Simulation summary

* Pb$_{2}$BiTaO$_{6}$ (Pmm2, no. 25): GGA-PBE (remark: doubtful) directionally averaged hole effective mass (harmonic mean) 1.300 m₀
* In$_{2}$Ga$_{3}$P$_{2}$As$_{3}$ (Imm2, no. 44), under uniaxial strain of -3% in the [001] direction: GGA-PBEsol directionally averaged hole effective mass (harmonic mean) 0.081 m₀, E$_{strain}$ 4.596 meV per atom, uniaxial stress (+ tensile, − compressive) -1.982 GPa